rhombohedral Ag4AuCuSn6 (R-3)
functional: optB88-vdW
remark: doubtful: it includes the strain energy of another functional's geometry
ΔE_mix vs. R-3 Au5CuSn6 and R-3 Ag5CuSn6: 1.666 meV/atom